{"formula": "CdScS2Cl", "sg": "P2/m", "xc": "HSE06 hybrid DFT", "calculated energy gap [eV]": 1.88}
{"formula": "cubic MgO6Pb2W", "case": "cell parameters taken from Ba2MgWO6", "xc": "r2SCAN meta-GGA", "calculated energy gap [eV]": 2.89}